We ran DFT (r2SCAN) on an O atom (bonded to 2 In, 1 Ga and 1 Zn; 3.46 Å from the defect) at an O vacancy holding one H (charge +1; as H on metal; the missing O was bonded to 2 In and 2 Zn; nearest metals Zn at 2.0 Å, In at 2.2 Å, In at 2.2 Å, Zn at 2.5 Å and Zn at 3.5 Å) in amorphous phase of In-Ga-Zn-O with 2:1:1 cation stoichiometry (remark: such values missed their lab check; a learned potential made the glass) and found that its ¹⁷O quadrupolar coupling constant C_Q is -3.53 MHz and its asymmetry parameter η of the electric field gradient tensor is 0.67.

We ran DFT (PBEsol) on ψ-In₂Au₃ (crystal structure from r2SCAN) (remark: the lattice has imaginary phonons at 295 K in one or more functionals) and found that its ρ₀λ product along a (constant mean free path approximation) is 11.7 ×10⁻¹⁶ Ω m², its c-axis ρ₀λ figure of merit in the constant-mean-free-path approximation is 14.1 ×10⁻¹⁶ Ω m² and its product of bulk resistivity and electron mean free path ρ_0λ (constant λ, conductivity averaged over directions) is 12.4 ×10⁻¹⁶ Ω m².

When an In atom (neighbours O at 2.09, 2.16, 2.23, 2.25, 2.26 and 2.28 Å; nearest metal Ga at 3.09 Å; 4.36 Å from the defect) at an O vacancy (charge +1; the missing O was bonded to 1 In and 2 Ga; nearest metals Ga at 1.9 Å, In at 2.6 Å, Ga at 2.8 Å, In at 3.2 Å and Ga at 3.5 Å) in amorphous phase of In-Ga-Zn-O with 2:3:1 cation stoichiometry is calculated with HSE06 on r2SCAN geometries (remark: not checked against measurements; a learned potential made the glass; it may ionize in a larger cell; this method's Ga and In couplings were 30 to 70% too small in two measured radicals; the isotropic part lacks core polarization; this form is never the stable one in HSE06), the ¹¹⁵In isotropic hyperfine coupling constant is 168 MHz, the smallest-magnitude principal value of the ¹¹⁵In hyperfine tensor is 167 MHz, the ¹¹⁵In hyperfine interaction along the principal axis of second-strongest coupling is 167 MHz and the principal hyperfine parameter A_ii of ¹¹⁵In (largest in magnitude) is 169 MHz.

When C on Si's site next to a vacancy of N in beta-Si3N4 [P63/m] (charge -2, spin 1/2, on the N site with 3 Si at a mean 1.74 Å, about C1 symmetry, nucleus: N with 1 C at 1.45 Å and 2 Si at 1.72 to 1.75 Å, 1.45 Å from the atom with the most spin) is calculated with hybrid DFT (HSE06), the isotropic part of the nitrogen-14 hyperfine tensor is 0.68 MHz, the axial part b of the ¹⁴N hyperfine interaction (A∥ = a_iso + 2b) is 1.44 MHz, the C_Q(¹⁴N) is -3.45 MHz, the η_Q is 0.68, the integrated spin magnetization in the atom's Voronoi volume is 0.035 electrons and the p-projected spin magnetization within the atom's PAW sphere is 0.003 electrons.

We ran r2SCAN+rVV10 on a top Si atom (originally bonded to 3 O and 1 F) carrying 1 H (the surface has 1 F fewer) on α-cristobalite SiO2(101) with 4.9 F per nm² (1.63 nm² cell) and found that its q_Bader(Si) is 3.24 e, its displacement of the Si atom toward the vacuum is 0.05 Å, its shortest bond distance from the Si atom to the surface is 1.62 Å and its CN of Si to the surface (remaining bonds, excluding ligands) is 3.

We ran scalar-relativistic ωB97M-V on an isolated neutral B–Ge atom pair (state: lowest found, energy reference: free atoms) (remark: not checked against measurements) and found that its interaction energy ΔE_int at 0.35 Å is 928.0 eV, its interaction energy ΔE_int at 0.4 Å is 672.4 eV, its interaction energy ΔE_int at 0.45 Å is 487.8 eV, its interaction energy ΔE_int at 0.5 Å is 355.0 eV, its interaction energy ΔE_int at 0.6 Å is 195.4 eV and its interaction energy ΔE_int at 0.7 Å is 114.5 eV.

When the transition state of the gas-phase reaction Mo(CO)5 + C6H5OH → MoH(OC6H5)(CO)5 (singlet path; second reactant: a molecular model of a phenolic hydroxyl; surface modeled: an oxidised carbon mask, or a resist) is calculated with ωB97X-D3(BJ), the bond-breaking H···O distance is 1.58 Å, the MBO of the breaking H–O bond is 0.19, the forming Mo–H bond length is 1.71 Å, the MBO of the forming Mo–H bond is 0.50, the forming Mo–O bond length is 2.19 Å and the MBO of the forming Mo–O bond is 0.49.

We ran hybrid DFT (HSE06) on substitutional C on the Zr site (C_Zr) in ferroelectric orthorhombic zirconium oxide and found that its nearest-neighbour distance d_NN of C (neighbour: O), charge +4 is 1.24 Å, its magnitude of the C displacement from its lattice site for defect charge +4 is 1.16 Å, its nearest-neighbour distance d_NN of C (neighbour: O), charge +2 is 1.27 Å, its magnitude of the C displacement from its lattice site for defect charge +2 is 1.31 Å, its nearest-neighbour distance d_NN of C (neighbour: O), charge 0 is 1.28 Å and its magnitude of the C displacement from its lattice site for defect charge 0 is 1.29 Å.

We ran PBE0-D3(BJ) on the gas-phase reaction ZrF3(OH) → ZrF2(OH) + F (remark: not checked against measurements) and found that its DH_298 (bond dissociation enthalpy) is 637.0 kJ/mol and its reaction entropy at 298 K and 1 bar is 143 J/(mol K).

We ran DFT (PBEsol) on a single Ru adatom on Cu(100) with 0.25 ML Cr substituted into the top layer (remark: not checked against measurements; a lower route may have been missed; a lower site may have been missed; functionals disagree on its spin; the added element's arrangement is assumed) and found that its minimum activation energy for surface diffusion by hopping is 1.364 eV and its E_exch, barrier for swapping with a top-layer atom is 0.826 eV.

We ran LAK on r2SCAN geometries on an O atom (bonded to 1 In, 1 Ga and 1 Zn; 2.65 Å from the defect) at an O vacancy holding two H (charge 0; as two H on metals; the missing O was bonded to 2 Ga and 1 Zn; nearest metals Ga at 1.9 Å, Zn at 2.1 Å, Ga at 2.5 Å, Ga at 3.1 Å and Zn at 3.4 Å) in amorphous InGaZnO₄ (remark: such values missed their lab check; a learned potential made the glass) and found that its ¹⁷O quadrupolar coupling constant C_Q is 4.50 MHz.

We ran DFT (r2SCAN) on an In atom (bonded to 5 O; 3.44 Å from the defect) at an O vacancy holding two H (charge 0; as two H on metals; the missing O was bonded to 1 In and 2 Ga; nearest metals Ga at 1.9 Å, Ga at 2.0 Å, In at 2.2 Å, In at 3.2 Å and Ga at 3.2 Å) in amorphous In-Ga oxide (In:Ga = 1:1) (remark: not checked against measurements; a learned potential made the glass; with the core hole its sign may differ) and found that its In 1s XPS binding energy shift (initial-state approximation) referenced to the mean of all In sites in the defect-free film is 0.68 eV and its In 1s binding energy shift without final-state effects, relative to the same atom in the absence of the defect is 0.04 eV.

When As on N's site in wurtzite GaN [P63mc] (charge +1, 1 unpaired electron) is calculated with DFT (PBEsol) (remark: rough, as its electronic state depends on the k-points; sensitive to a small gap between the defect's levels), the spring constant for stretching between arsenic and the closest gallium atom is 11.7 eV/Å² and the bond-stretching force constant between arsenic and each of its 2nd to 4th closest gallium atoms is 10.2 eV/Å².

When a Ga dangling bond (backed by three N) with Si in place of the Ga near the interface of SiO2 on the polar faces of GaN (depth 0.6 Å in the GaN, Ga-polar (0001) face against SiO₂, interface 1) is calculated with hybrid DFT (HSE06) (remark: one site in one model; shallow levels aren't counted), the stable charge state q at E_F = E_V (GaN) is 2 e and the equilibrium charge state with E_F at the conduction band edge of GaN is 0.00 e.

When the gas-phase dissociative electron attachment e⁻ + Ru(allyl)I → RuI⁻ + allyl is calculated with ωB97M-V//ωB97X-D3(BJ) (remark: not checked against measurements), the thermochemical threshold at 0 K is 1.48 eV.

When the reaction Rh(acac)(CO)2* + O* → Rh(CH3C(O)CHC(CH2)O)(CO)2* + OH* on Rh(111) precovered with 7.6 O per nm² (1.57 nm² cell, acac: acetylacetonate) is calculated with r2SCAN+rVV10//rev-vdW-DF2 (remark: the same calculation in rev-vdW-DF2 missed its lab check on clean surfaces' barriers; the layer rearranges into a higher form than its reference, and a lower one may exist; the search may have missed a lower arrangement of the layer; the slab's lower magnetic state isn't used; the clean surface's cell may differ in width), the ΔE_TS relative to the clean surface (gas-phase reference for both) is 2.53 eV.

We ran RPBE//r2SCAN+rVV10 on the reaction Br(g) → Br(surface) on Ir(111) slab, initially bare, with Br surface coverage of 15.7 atoms per square nanometre (simulation cell with a 0.76 nm² cross-section parallel to the surface) (remark: r2SCAN+rVV10 missed its lab check; a rebuilt layer, which a real surface needn't reach) and found that its mean energy change of the reaction on going from zero to this coverage is -1.55 eV.

We ran transition-state theory with Eckart tunneling on ωB97M-V//ωB97X-D3(BJ) on the gas-phase reaction HN(CH3)2 + cyclo[OSiH2OSiH2OSiH2] → CH3N(CH3)SiH2OSiH2OSiH2OH (second reactant: a molecular model of a siloxane ring of three Si; surface modeled: silica) (remark: not checked against measurements) and found that its decadic logarithm of the fraction of reactive collisions in the infinite-pressure limit at 100 °C is -16.9, its decadic logarithm of the fraction of reactive collisions in the infinite-pressure limit at 200 °C is -14.4, its decadic logarithm of the fraction of reactive collisions in the infinite-pressure limit at 300 °C is -12.7 and its decadic logarithm of the fraction of reactive collisions in the infinite-pressure limit at 400 °C is -11.6.

When the gas-phase reaction Sn(NEtMe)4 + H2O → Sn(NEtMe)3(OH) + HNEtMe is calculated with PBE0-D3(BJ) (remark: not checked against measurements; the reactants first form a complex; the barrier from the reactants' complex may be much higher), the enthalpy of activation, ΔH‡, at T = 298 K for a single step, with separated reactants as the zero of enthalpy is -8.1 kJ/mol and the activation entropy ΔS‡ at 298 K and 1 bar, elementary step, referenced to the isolated reactants is -177 J/(mol K).

We ran transition-state theory on optB88-vdW//r2SCAN+rVV10 (no better than guessing on published processes) on the initial uptake of (1,3-cyclohexadiene)(p-cymene)ruthenium after the inhibitor acetic acid (100 Pa; a full layer wherever it stays) on bare Ru(0001) versus methylated amorphous SiO₂ (SiOCH model) with 2.8 Si-CH₃ per nm² and 1.4 OH per nm² (at 10 Pa precursor) (remark: r2SCAN+rVV10 missed its lab check on sticking probabilities; first steps on ideal surfaces, not a film's selectivity; one patch of a glass that a learned potential made; the limits are for a further step that takes 1 s or no time; the slab may have a lower form; this approach missed its lab check on selectivity; uptake on Ru(0001) is rough; uptake on SiOCH is rough) and found that its lower estimate of log10 of the relative uptake rate, Ru(0001) vs. SiOCH, at T = 350 °C is -11.2 and its upper bound for the uptake rate on Ru(0001) relative to that on SiOCH, as log10, at 350 °C is -8.9.

We ran ωB97M-V//ωB97X-D3(BJ) on the gas-phase dissociation Zn(NHMe)2⁻ → Zn(NHMe)⁻ + NHMe (remark: not checked against measurements; the ion is at best metastable) and found that its D(0 K) is 1.76 eV.

When a vacancy–Ti defect pair (v_Si–Ti_Si) in 4H-carborundum (4H polytype, charge -3, spin 1/2, on the hexagonal site of Si and the quasi-cubic site of Si, about C1 symmetry, nucleus: C with 3 Si at 1.83 Å, with the most spin) is calculated with DD-PBE0 on HSE06 geometries, the ¹³C isotropic hyperfine parameter a_iso is 114 MHz, the ¹³C anisotropic hyperfine parameter b (A∥ = a + 2b) is 58.2 MHz and the integrated spin magnetization in the atom's Voronoi volume is 0.657 electrons.

When one H2O molecule in a-Al₂SiO₅ is calculated with r2SCAN on r2SCAN+rVV10 geometries (remark: not checked against measurements; a learned potential made the glass; for the intact gas, which may also react with the glass), the incorporation energy at the lowest-energy site (relative to the isolated gas species, negative if bound, median of 5 supercells) is -1.00 eV.

When B on Ge's site in zinc-blende GeSi [F-43m] (in the growth that favours it most, with chemical potentials relative to the elements of -0.06 eV for B and 0 eV for Ge) is calculated with r2SCAN with HSE06 band edges + a hydrogenic model with r2SCAN's band mass (remark: not checked against measurements), the E_form at the VBM (q = 0) is 1.04 eV.